Calculated properties

hafnium germanate [I4_1/a] | HSE | calculated smallest valence-to-conduction band separation at the same k-point: 6.36 eV | calculated band gap in the presence of spin-orbit coupling: 6.20 eV
Cr3BO6 [Pnma], double counting: following, kelvin: 600 | r²SCAN+DMFT at 600 K | minimum of the magnetic-ion character at the VBM and at the CBM (DMFT, 0 if gapless or if the gap is set by a wide band): 74 %